DFT results

With PET-MAD-S 1.6 (machine-learned potential), we obtain for Li4CuNCl2 (Immm) (remark: without LO-TO splitting) a highest zone-center phonon of 781 cm⁻¹. With HSE, we obtain for monoclinic intermetallic Ta4NiIr7 (C2/m) (remark: without LO-TO splitting) a highest zone-center phonon of 216 cm⁻¹. With GGA-PBEsol, we obtain for rhombohedral yttrium chromium fluoride (YCrF6) (R-3) ((0001)-plane biaxial strain: -4.5%, cell clamped out of plane) (remark: without LO-TO splitting) a highest zone-center phonon of 623 cm⁻¹. Calculations on Ti5Si (R32) with r²SCAN (remark: without LO-TO splitting) yield a highest zone-center phonon of 392 cm⁻¹.